DFT results

formula  space group  case  theory  remark  generalized coordinate change ΔQ, charge states +5/+4 [amu^½ Å]  peak atomic displacement for the +5/+4 charge-state pair [Å]
monoclinic HfO2  P21/c  S on O's site, on the O site with 3 Hf neighbours at a mean 2.08 Å, net spin 1 μB at charge +5 and 0 μB at charge +4  DFT (r2SCAN)  it has rearranged away from the named sites; one charge is never the lowest (negative U); the same atoms are lower as another defect; an unsure charge correction; one charge would lose its carrier to a band  4.16  0.29